Simulation summary

Q: What does PBE0-D3(BJ) give for the gas-phase reaction Bi(NMe2)3 → BiH(NMe2)2 + MeN=CH2 (remark: not checked against measurements)?
A: The reaction enthalpy at 298 K is 105.8 kJ mol⁻¹ and the ΔS of reaction at T = 298 K and p = 1 bar is 178 J/(mol K).

Task: estimate the HSE06-D3(BJ)//r²SCAN+rVV10 result for the reaction O-H* + Hf(NMe2)4 → O-Hf(NMe2)3* + HNMe2 (Hf(NMe2)4 = tetrakis(dimethylamido)hafnium) at a full inhibitor layer of acetic acid (bound by AcOH + OH* → C2H3O2* + H2O; 0.7 per nm²) on methylated a-SiO<sub>2</sub> representing SiOCH, with surface densities of 2.8 nm⁻² for Si-CH<sub>3</sub> and 1.4 nm⁻² for OH (supercell area of 1.45 nm²) (remark: not checked against measurements; one patch of a glass that a learned potential made; the slab may have a lower form).
Answer: E(adsorbed products) − E(separated reactants) -1.58 eV and reaction energy including product desorption, relative to the separated reactants -0.94 eV